SiH3 adsorbed on Si-terminated Mo3Si(110) precovered with 4.4 Cl per nm², 1.35 nm² cell by optB88-vdW//rev-vdW-DF2 (remark: the same calculation in rev-vdW-DF2 missed its lab check on clean surfaces) => formation energy (against SiH4(g) and H2(g)) -1.18 eV, change in adsorption energy from the clean surface (positive if weaker) -0.20 eV
V_O near the amorphous-Al2O3/ZnO(11-20) interface, 5.3 Å into the amorphous Al2O3 from interface 2, at a site bonded to 3 Al, Fermi level at the VBM of ZnO, against O2 molecules by r2SCAN meta-GGA (remark: one site in one model; a nearby site is lower; a lower state of another sort isn't counted; not converged with the cell's size; a lower structure may be missing; not checked against measurements) => formation energy (charge +2) 1.19 eV
oxygen vacancy (V_O) in amorphous indium lanthanum oxide with In:La = 5:1, mean over sites, Fermi level at the conduction band minimum, against ½O2 by HSE06 hybrid DFT (remark: a learned potential made the glass; not checked against measurements) => formation energy (charge +2) 2.88 eV
water molecule taken up intact or as two OH groups by an amorphous oxide of indium, gallium and zinc in the atomic ratio 1:1:2, at a site beside a void where it rests at charge 0 as two hydroxyls, with O bonded to Zn at 2.06 Å, Zn at 2.08 Å, In at 2.18 Å, and O bonded to Ga at 1.90 Å, Zn at 2.07 Å, Fermi level at the conduction band minimum, against water vapour by HSE06 (relaxed in HSE06) (remark: a learned potential made the glass; not checked against measurements, and a related check on crystals missed; without dispersion; one site in one model) => formation energy (charge 0) -1.47 eV